DFT results

1. indium aluminum phosphide (In3AlP4) (space group #115): PET-OMAD-S (machine-learned potential) G_Hill 33.00 GPa, Young's modulus (Voigt–Reuss–Hill average) 85.54 GPa, elastic modulus C11 121.1 GPa, elastic modulus C12 34.13 GPa, elastic modulus C13 55.59 GPa, elastic modulus C33 96.26 GPa
2. Sr2SeO (space group P4/mmm): DFT (PBEsol) G_Hill 37.70 GPa, Young's modulus (Voigt–Reuss–Hill average) 92.48 GPa, Γ-point frequency of the computational cell's topmost phonon branch 229.7 cm⁻¹, Poisson's ratio ν_H in the Hill approximation 0.227, polycrystalline longitudinal sound velocity 4.810 km s⁻¹, polycrystalline shear wave velocity 2.860 km s⁻¹
3. Ga2 P1 Sb1 (space group #122): DFT (PBEsol) G_Hill 40.90 GPa, Young's modulus (Voigt–Reuss–Hill average) 101.8 GPa, elastic modulus C11 105.5 GPa, elastic modulus C12 46.40 GPa, elastic modulus C13 47.50 GPa
4. lead metaniobate (space group #162): PET-MAD-S 1.6 (machine-learned potential) G_Hill 41.46 GPa, Young's modulus (Voigt–Reuss–Hill average) 109.3 GPa, elastic modulus C11 230.5 GPa, elastic modulus C12 127.2 GPa, elastic modulus C13 56.89 GPa, elastic modulus C33 94.49 GPa [observed: PbNb2O6 (Amm2): Young's modulus = 62 GPa (298 K, poled ceramic)]